Task: estimate the SOGGA result for Ca₂AuBi in Fm3̄m (-0.75% (001) biaxial strain).
Answer: volume per atom 25.7 Å3/atom

Q: What does rVV10 give for Ga₂AlTe₃ in C2/m (ε_[010] = -2.4%, uniaxial)?
A: The volume per atom is 31.3 Å3/atom.

Q: What does PET-OMAD-S (machine-learned potential) give for CaNi2P2 in I4/mmm?
A: The volume per atom is 13.8 Å3/atom.

Q: What does AM05 give for Sn3Ge4C in P3m1?
A: The volume per atom is 24.1 Å3/atom.